{"compound": "Tl2Pu2Br7", "space_group": "Cmmm, No. 65", "method": "r²SCAN+U", "volume [Å³ per atom]": 35.9}
{"compound": "Sr2NiCuN", "space_group": "P4/mmm, No. 123", "method": "r2SCAN", "unscreened plasma energy of free electrons [eV]": 3.62, "least unscreened plasma energy over polarisations [eV]": 2.76, "lowest plasmon [eV]": 7.58, "sunlight absorbed by an opaque piece [%]": 51, "daylight through a 10 nm film [%]": 39, "width of hyperbolic range [eV]": 0.00}
{"compound": "VCr2PtN", "space_group": "P4/mmm", "method": "r2SCAN", "volume [Å³ per atom]": 12.1}
{"compound": "Ta4Ni5Sn5", "space_group": "I-4", "method": "r²SCAN shifted to the HSE06 gap", "refractive index at long wavelengths": 4.75, "electronic permittivity": 22.5, "refractive index at 589 nm": 4.96, "birefringence at long wavelengths": 0.008, "birefringence at 589 nm": 0.587, "onset of direct absorption at 1 per μm [eV]": 1.02}